Au6ZnCu2 (space group P-1)
functional: vdW-DF3-opt1
computed bandgap energy: 0.00 eV

Na2TeO4 (space group I-42m)
functional: HSE06+BSE
binding energy Eb of the lowest-energy direct exciton: 2.925 eV
E_opt (first bright exciton): 2.996 eV